Formula	Symmetry	System	Method	Remark	Result
orthorhombic ThCrS3	Pnma	(100) surface plane, 3.5 Å thick	HSE	not the ground state	E_vac − E_VBM 6.2 eV
tetragonal Ir5Sn7	I4mm	aluminum-on-tin substitution (AlSn) (site 2 of 3), substituted fraction x = 1/21	PET-MAD-S 1.6 (machine-learned potential)	-	ΔE_sub -0.6 eV